Simulation summary

| formula | space group | case | theory | remark | result |
|---|---|---|---|---|---|
| AsSeCl | P3m1, No. 156 | - | rev-vdW-DF2 | without LO-TO splitting | ω_max(Γ) 272 cm^-1 |
| BaSr₃AsSe₂I | Pm, No. 6 | - | DFT (PBEsol) | - | longitudinal wave velocity of the polycrystalline aggregate 3.760 km s⁻¹; transverse acoustic velocity vT in polycrystalline form 2.166 km s⁻¹; Debye temperature from elastic constants 223.0 K |
| Ag3As11 | Cm | -1% biaxial strain in the (001) plane | MACE-MPA-0 (machine-learned potential) | without LO-TO splitting | ω_max(Γ) 239 cm^-1 |
| MgSr₂Sb₂ | P3̄m1, No. 164 | - | DFT (LDA) | - | E_f -0.73 eV/atom |
| Li₃LuAs₂ | P3̄m1, No. 164 | - | PET-MAD-S 1.6 (machine-learned potential) | - | cell volume per atom 16.7 A^3/atom |
| Na₂Ga₂OSe₃ | C2, No. 5 | under uniaxial strain of +0.5% in the [010] direction | DFT (PBEsol) | - | cell volume per atom 22.1 A^3/atom |
| Al₂GaSbAs₂ | P1, No. 1 | - | TASK | - | calculated band-gap energy 1.75 eV |
| Zr₄BN₃ | Pm3̄m, No. 221 | - | PET-MAD-S 1.6 (machine-learned potential) | - | E_f -1.68 eV/atom |
| ScTlGeCl₆ | P312, No. 149 | - | HSE06+BSE | - | binding energy E_bind of the lowest momentum-direct exciton 1.120 eV; lowest bright exciton energy 3.171 eV; n_BSE(589 nm) 2.201 |
| TaV3N4 | Cmm2 | on the lattice of TaNb3N4 | DFT (r2SCAN) | - | mean NN distance 2.201 Å; mean bond length between the V site and its 6 nearest neighbours 2.229 Å |
| Mg₃CuGa₂Al₃ | P6̄2m, No. 189 | - | DFT (PBEsol) | - | cell volume per atom 17.3 A^3/atom |
| TeP₂O₆F₂ | P3̄, No. 147 | -1% (0001) biaxial strain | mTASK | - | calculated band-gap energy 5.17 eV |